## asymmetric 48.2° grain boundary (5 -7 1)/(-1 -1 1) (Σ15) in L12 Al3Li
DFT-r2SCAN results
radius of the largest interstitial hole, to the nearest nucleus: 2.22 Å

## the reaction CH3CH2CH2CH* → CH3CH2CH2C* + H* on Co(0001)
optB88-vdW//rev-vdW-DF2 results
remark: not checked against measurements
reaction energy (each species adsorbed separately): -0.57 eV

## bare TiN(100), reaction OctPO3H2 → C8H18O3P* + H* (by O-H scission, with the H going to the surface's N; OctPO3H2 = octylphosphonic acid), 1.78 nm² cell, gas at 10 Pa
transition-state theory on optB88-vdW//r²SCAN+rVV10 results
remark: r2SCAN+rVV10 missed its lab check on sticking probabilities; crowded by its periodic images; no saddle was found; the adsorbed molecule has all but reacted; the product can fall back, so it assumes a further step that takes 1 s
log10 of the net rate per site in s⁻¹, ignoring competing reactions (150 °C): 4.3
log10 of the net rate per site in s⁻¹, ignoring competing reactions (250 °C): 4.2
log10 of the net rate per site in s⁻¹, ignoring competing reactions (350 °C): 4.2
log10 of the net rate per site in s⁻¹, ignoring competing reactions (450 °C): 2.5

## transformation of H$_2$O$_2$ plus SiH(OH)(SiH$_3$)(OSiH$_3$) into H$_2$O plus Si(OH)$_2$(SiH$_3$)(OSiH$_3$) under aqueous conditions, undissociated solutes at 1 mol L⁻¹ in pure water, no explicit solvent molecules
PBE0-D3(BJ)/SMD//B3LYP-D4 results
remark: checked against only a few measurements
Gibbs energy of reaction at 25 °C: -442.2 kJ/mol

## periclase (magnesium monoxide), Mg vacancy paired with substitutional Na on the Mg site, lowest formation energy configuration for each q
DFT-HSE06 results
remark: the supercell may bias an open shell's anisotropy; not checked against measurements
slope of the formation energy with tensile biaxial strain in the (001) plane (charge 0, minimum over orientations): -126 meV/%
slope of the formation energy with tensile biaxial strain in the (001) plane (charge 0, maximum over orientations): -93 meV/%
slope of the formation energy with tensile strain under uniaxial stress along [110] (charge 0, minimum over orientations): -60 meV/%
slope of the formation energy with tensile strain under uniaxial stress along [110] (charge 0, maximum over orientations): -29 meV/%

## rutile-phase TiO$_2$ containing 2 Ga and 2 Ta in place of Ti atoms per 8 formula units, lowest-energy configuration found, zero stress, space group Imm2, ideal rutile axes a ≤ b
DFT (LDA) results
remark: the same calculation in PBEsol on the r2SCAN+rVV10 structure missed its lab check
optical permittivity along a: 6.00
optical permittivity along b: 6.00
optical permittivity along c: 6.79

## threefold-coordinated Si atom with one dangling bond and three C neighbours, near the interface between Al$_2$O$_3$ and 4H-SiC(0001), 0.8 Å into the 4H-SiC from interface 1, the Si face, (0001), of 4H-SiC against Al2O3, total charge +1, reaction: Si-H + H on an anion → bare Si + H2
DFT-HSE06 results
remark: one path at one site in one model; this method missed its lab check
forward barrier: 1.66 eV
reverse barrier: 0.05 eV
reaction energy (final less initial state): 1.61 eV

## transition state in the aqueous oxidation of the Si-Si bond of SiH2-SiH2 in the ring SiH2(SiH2)3 (a cluster model of amorphous silicon) by H2O2, 3 further explicit waters, etchant at 1 mol/L, one-step oxidation; at this point: 2 Si-O bonds form, Si-Si breaks, O-O breaks and 3 H transfers
B3LYP-D4/C-PCM results
Si-Si distance (bond to the leaving group): 2.486 Å
magnitude of the imaginary frequency: 466 cm-1
Si-O distance (forming bond): 1.815 Å
angle between the forming bond and the bond to the leaving group: 74 degrees

## clean Mo(110), octylphosphonic acid adsorbed, surface cell area 1.54 nm², p = 10 Pa
transition-state theory on optB88-vdW//r²SCAN+rVV10 results
remark: not checked against measurements; crowded by its periodic images
log10 of the equilibrium fractional coverage by the intact molecule, ignoring reactions (250 °C): 0.0

## reaction Ru(acac)* → Ru(CH3C(O)CHC(CH2)O)* + H* on Ru(10-11), acac: acetylacetonate
optB88-vdW//rev-vdW-DF2 results
remark: this method puts whole depositions too far uphill; close to its periodic image, so may depend on the cell's size
reaction energy (each species adsorbed separately): -0.40 eV

## Ti(N(CH$_3$)$_2$)2Cl$_2$* + AlI$_2$* → Ti(N(CH$_3$)$_2$)2Cl* + AlClI$_2$* on the Al-terminated γ-TiAl(110) surface
optB88-vdW//rev-vdW-DF2 results
remark: this method puts whole depositions too far uphill
reaction energy (each species adsorbed separately): 0.17 eV

## isolated neutral N–Cu diatomic system, lowest electronic state found, relative to the separated-atom limit
scalar-relativistic PBE0 results
remark: not checked against measurements
interaction energy (0.4 Å apart): 814.6 eV
interaction energy (0.45 Å apart): 569.6 eV
interaction energy (0.5 Å apart): 401.1 eV
interaction energy (0.6 Å apart): 208.6 eV
interaction energy (0.7 Å apart): 116.0 eV
interaction energy (0.8 Å apart): 67.61 eV

## a Si dangling bond (backed by three Si) near the interface of HfSiO4 on Si(001), 0.6 Å into the Si from interface 1, the upper (001) face of Si against HfSiO4, total charge 0, reaction: Si• + H2 → Si-H + H
LC-ωPBE results
remark: one path at one site in one model; the released atom ends up bonded, not free; the products have a lower arrangement; the same calculation in HSE06 missed its lab check
reverse barrier: 0.15 eV
reaction energy (final less initial state): 0.88 eV

## amorphous Si3N4 with 4.3 NH2 and 4.3 NH per nm², carrying the product of Ru(dmbd)(CO)3 → Ru(dmbd)(CO)2* + CO, reaction Ru(dmbd)(CO)2* + H2 → Ru(dmbd)(CO)2(H2) (which leaves the surface), surface cell area 1.16 nm², p = 10 Pa
transition-state theory on ωB97M-V//r²SCAN+rVV10 results
remark: not checked against measurements; its edge-sharing tetrahedra may be unusually reactive; one patch of a glass that a learned potential made; the slab has a lower form
Arrhenius activation energy of the reaction from the adsorbed state (250 °C): 1.07 eV
log10 of the rate constant of the reaction from the adsorbed state in s⁻¹ (250 °C): 2.9
log10 of the reverse rate constant in s⁻¹ (250 °C): 7.1
Arrhenius activation energy of desorption of the gaseous product (250 °C): 0.59 eV
log10 of the rate constant of desorption of the gaseous product in s⁻¹ (250 °C): 11.9
log10 of the reaction probability per collision (250 °C): -10.2

## gaseous TeH(SH), name: hydrido(sulfanyl)tellurium
ωB97X-D3(BJ) results
Hirshfeld charge on the Te atom: 0.06 e
Hirshfeld charge on the lone H on the central Te: 0.00 e
Hirshfeld charge on the sulfanyl ligand: -0.07 e

## gas-phase reaction ZrCp2Cl2 + NH3 → ZrCpCl2(NH2) + CpH
ωB97M(2)//PBE0-D3(BJ) results
remark: not checked against measurements
reaction enthalpy at 298 K: 94.4 kJ/mol

## non-crystalline In–Ga–Zn oxide with [In]:[Ga]:[Zn] = 10:1:1, O atom (bonded to 4 In; 3.49 Å from the defect) at an O vacancy (charge +2; the missing O was bonded to 3 In and 1 Zn; nearest metals Zn at 2.3 Å, In at 2.3 Å, In at 2.4 Å, In at 2.7 Å and Zn at 3.1 Å)
HSE06 on r²SCAN geometries results
remark: such values missed their lab check; a learned potential made the glass
quadrupole coupling C_Q of ¹⁷O: 0.84 MHz

## amorphous form of Ga$_2$O$_3$, O atom (bonded to 3 Ga; 3.98 Å from the defect) at an O vacancy holding one H (charge +1; as H on metal; the missing O was bonded to 3 Ga; nearest metals Ga at 1.7 Å, Ga at 2.0 Å, Ga at 2.0 Å, Ga at 2.9 Å and Ga at 3.1 Å)
HSE06 on r²SCAN geometries results
remark: such values missed their lab check; a learned potential made the glass
quadrupole coupling C_Q of ¹⁷O: 7.50 MHz

## cyclopentadienyl complex [AlCp(N(CH$_3$)$_2$)2] on the (Al,Rh)-terminated RhAl(110) facet
optB88-vdW//rev-vdW-DF2 results
remark: the same calculation in rev-vdW-DF2 missed its lab check on binding energies; some starts fell apart, so it may be short-lived
harmonic free energy of adsorption at 10 Pa (200 °C): -0.94 eV
harmonic free energy of adsorption at 10 Pa (300 °C): -0.57 eV
harmonic free energy of adsorption at 10 Pa (400 °C): -0.21 eV

## Ni(CH$_2$CHCH$_2$) on Al/Ni-terminated NiAl(110) with 12.8 preadsorbed Al atoms/nm², surface cell area 0.94 nm²
r²SCAN+rVV10//rev-vdW-DF2 results
remark: the same calculation in rev-vdW-DF2 missed its lab check on clean surfaces
formation energy (against Ni(s), CH4(g) and H2(g)): 1.91 eV

## hydrogenated amorphous silicon carbonitride (a-SiCN:H, 39 at.% H, Si$_{36}$N$_{22}$C$_{28}$H$_{54}$ cell), reaction Si-N + CH3OH → Si-OCH3 + H-N of one molecule with one Si-N bond, one typical site, r(Si–N) = 1.72 Å, CN of attacked Si = 2 N + 2 C, CN of leaving N = 3 Si, θ(Si–N–Si) = 113°, 121° from the reacting bond
PBE0-D3(BJ) on r²SCAN+rVV10 geometries results
remark: barely checked against measurements; the glass is a bond-switching model; probably about 0.2 eV too low, to judge by coupled cluster on molecules; the attacked bond doesn't fully break
transition-state energy (relative to the free gas and the empty glass): 1.68 eV
activation barrier (from the molecule's lowest state beside the bond): 2.24 eV

## the reaction 2 NiCp(NO)(g) + 2 SiHCl3(g) + H2(g) → Ni2Si(s) + SiCl4(g) + 2 CpH(g) + 2 NO(g) + 2 HCl(g)
r²SCAN+rVV10//rev-vdW-DF2 results
remark: this method missed its lab check, putting depositions too far uphill
electronic reaction energy: 1.62 eV
reaction free energy with each gas at 1 bar (200 °C): 0.18 eV
reaction free energy with each gas at 1 bar (300 °C): -0.12 eV
reaction free energy with each gas at 1 bar (400 °C): -0.42 eV

## gas-phase reaction Ir(acac)3 → Ir(acac)2(CH3) + CH3C(O)CHCO, acac: acetylacetonate
transition-state theory on r²SCAN-D4//PBE0-D3(BJ) with Lindemann falloff results
remark: the same calculation in ωB97M-V missed its lab check on main-group rates; a bond opens before this saddle, over an unknown barrier
log10 of an upper bound on the rate constant in s⁻¹ (300 °C, in 100 Pa of N2): -17.7

## amorphous In-Ga-Zn oxide (In:Ga:Zn = 1:3:2), Ga atom (bonded to 4 O; 3.04 Å from the defect) at an O vacancy holding one H (charge +1; as H on metal; the missing O was bonded to 1 Ga and 3 Zn; nearest metals Ga at 1.7 Å, Zn at 2.1 Å, Zn at 2.1 Å, Zn at 2.3 Å and Ga at 3.0 Å)
DFT-r2SCAN results
remark: not checked against measurements; a learned potential made the glass; without the cell's charged background, about 0.2 eV higher per unit of positive charge; with the core hole its sign may differ
initial-state Ga 1s binding-energy shift (relative to its element's mean in the defect-free film): 0.11 eV
initial-state Ga 1s binding-energy shift (relative to the same atom without the defect): 0.24 eV